Si diffusion along the Σ5 (001) twist grain boundary in bcc Mo by PBEsol (remark: the same calculation in r2SCAN missed its lab check) -> migration barrier of the pair of substitutional Si and a vacancy on Mo sites (along [310]) 1.34 eV, migration barrier of the pair of substitutional Si and a vacancy on Mo sites (along [-130]) 1.34 eV, migration barrier of the Si interstitial or interstitialcy (along [310]) 1.50 eV, migration barrier of the Si interstitial or interstitialcy (along [-130]) 1.50 eV